DFT results

Formula & Space group & System & Theory & Remark & Result & experimental value \\
\hline
orthorhombic ZnGeN$_2$ & Pna2$_1$, orthorhombic & - & GGA-PBE & - & ΔE$_f$ -0.16 eV atom⁻¹ & - \\
Zn$_2$GaIn$_3$O$_8$ & Cm, monoclinic & - & SevenNet-l3i5 (machine-learned potential) & - & atomic volume 12.8 Å^3/atom & - \\
Cu$_2$Se & Pn-3m, cubic & - & r²SCAN & doubtful & m$_h$* (harmonic average over directions) 0.773 m0 & Cu2Se (α, Fm-3m): hole mass = 0.5 m_e \\
Ti$_3$VO$_8$ & Cm, monoclinic & - & r²SCAN & - & atomic volume 11.8 Å^3/atom & - \\
zinc-blende AlP & - & using the GaP cell parameters & GGA-PBE & without LO-TO splitting & highest optical phonon frequency at Γ 428 cm⁻¹ & unstrained AlP (zincblende, F-43m): zone-centre TO phonon = 54.5 meV \\
beta-Bi$_2$Pd & - & (001) biaxial strain, ε = +2.4% & r2SCAN+rVV10 & - & frequency of the lowest Γ-point optical mode (negative values denote imaginary frequencies) 36.88 cm⁻¹ & - \\
ReW2O9 & P-3m1 & -2% uniaxial strain along [11-20] & PET-OMat-S (machine-learned potential) & - & atomic volume 14.1 Å^3/atom & - \\
Pt$_2$CuAl & I-4m2, tetragonal & - & EAM (force field) & - & frequency of the lowest Γ-point optical mode (negative values denote imaginary frequencies) 117.3 cm⁻¹ & - \\
Ruddlesden–Popper Ba$_3$Sn$_2$O$_7$ & - & - & PET-OMat-S (machine-learned potential) & - & B$_0$ 107 GPa & - \\
Ni$_2$SSe & R-3m, rhombohedral & - & TPSS & - & density of states within about 0.2 eV of the Fermi energy 0.646 states/eV per atom; average v$_F$ 4.976 10⁵ m/s & - \\
AlBN$_2$ & Pmm2, orthorhombic & at p = 4 GPa & DFT-LDA & - & m$_h$* (harmonic average over directions) 1.803 m0 & - \\
Pb3ZrHfSnO9 & Pm, No. 6 & +1% uniaxial strain along [100] & rSCAN & - & m$_h$* (harmonic average over directions) 0.775 m0 & - \\
Si2N2O & Cmc21 & +3% uniaxial strain along [010] & GGA-PBE & - & maximum first-shell Si–neighbour separation r$_{max}$ 1.755 Å; mean strain normal to the load axis -0.555 % & - \\
In2SeS & Pmn21 & +1.6% biaxial strain in the (001) plane & HSE06@PBE & - & computed direct gap E$_g$,dir 2.138 eV & - \\
ZrTa$_3$Si$_4$ & Pmm2, orthorhombic & - & GGA-PBE & - & density of states within about 0.2 eV of the Fermi energy 0.439 states/eV per atom & - \\
pyrochlore Y$_2$Hf$_2$O$_7$ & Fd-3m, cubic & uniaxial strain ∥ [110]: +0.5% & GGA-PBE & - & ρ 7.400 g/cm³; average nearest-neighbor distance 2.127 Å; shortest center-to-vertex distance in the Y coordination polyhedron 2.272 Å; maximum first-shell Y–neighbour separation r$_{max}$ 2.529 Å; mean strain normal to the load axis -0.134 % & - \\
GeSi$_5$N$_8$ & Pm, monoclinic & (001) biaxial strain, ε = +1% & GGA-PBEsol & - & energy difference ΔE with respect to the unstrained lattice 2.935 meV atom⁻¹; average in-plane stress (tensile positive) 4.341 GPa & - \\
double perovskite Ba$_2$NiMoO$_6$ & - & - & WC & - & magnetization M 0.20 μB/atom & - \\
SnSi$_3$C$_4$ & P-43m, cubic & (111) biaxial strain, ε = +0.5% & MACE-MPA-0 (machine-learned potential) & - & atomic volume 11.9 Å^3/atom & - \\
AgInS$_2$ & R-3m, rhombohedral & - & PET-OMat-S (machine-learned potential) & - & structural energy difference relative to the I-42d form 90.75 meV atom⁻¹ & - \\
HfPbCSn & P3m1, trigonal & - & GGA-PBE & - & ΔE$_f$ 0.74 eV atom⁻¹ & - \\
Co3Ni2Si10 & R-3m & - & GFN1-xTB (tight binding) & - & atomic volume 14.1 Å^3/atom & - \\
CrPS$_4$ & C2/m, monoclinic & (001) plane strained biaxially by -2.25%, remaining dimensions unchanged & RPBE & - & magnetization M 0.50 μB/atom & - \\
Mg2CdZn3O6 & Cm & -1.5% uniaxial strain along [001] & r²SCAN & - & a-axis lattice constant 12.07 Å; cell length b 3.320 Å; c 7.672 Å; ρ 5.047 g/cm³; average nearest-neighbor distance 1.981 Å; shortest center-to-vertex distance in the Cd coordination polyhedron 2.154 Å & - \\
GaAlSb$_2$ & P-4m2, tetragonal & - & MACE-MPA-0 (machine-learned potential) & - & c$_{44}$ 34.68 GPa & - \\
Si$_3$Fe & Fm-3m, cubic & - & GGA-PBE & - & ΔE$_f$ 0.29 eV atom⁻¹ & - \\
PdSn$_4$ & Ccce, orthorhombic & uniaxial strain ∥ [001]: -0.5% & GGA-PBEsol & - & density of states within about 0.2 eV of the Fermi energy 0.338 states/eV per atom; energy difference ΔE with respect to the unstrained lattice 0.225 meV atom⁻¹; stress along the uniaxial loading direction (positive for tension) -0.450 GPa & - \\
ordered In0.5Ga0.5AlO3 & R3, No. 146 & +1% biaxial strain in the (0001) plane & GGA-PBE & doubtful & m$_h$* (harmonic average over directions) 1.769 m0 & - \\
WSeS & - & freestanding sheet & PBEsol+SOC & doubtful & EA 3.70 eV & - \\
Sn6N & P-31c & - & rev-vdW-DF2 & - & ρ 7.249 g/cm³; average nearest-neighbor distance 2.461 Å; a-axis lattice constant 5.914 Å; c 10.99 Å; mean N-site bond distance (CN = 6) 2.461 Å & - \\
Zr$_2$Fe$_2$AsI & R3m, rhombohedral & +2.4% shear, axes [1-100] and [0001] & SevenNet-l3i5 (machine-learned potential) & - & energy difference ΔE with respect to the unstrained lattice 1.193 meV atom⁻¹; shearing stress (τ) 0.855 GPa & - \\
Ga$_4$AsSb$_3$ & Fmm2, orthorhombic & - & r²SCAN & - & energy difference ΔE with respect to the Pmm2 ordered configuration -3.357 meV atom⁻¹ & - \\